Calculated properties

formula, case, theory, remark, absolute difference in E_vac between the top and bottom surfaces [eV]
"free-standing ZrO2 slab (parent phase: polar orthorhombic Pca21, orientation: (100), cation layers: 6)", "P ∥ c, 1 H2O(ads) per face, 26 Å² cell", r2SCAN on r2SCAN+rVV10 geometries, not checked against measurements; sensitive to the arrangement of H, 0.00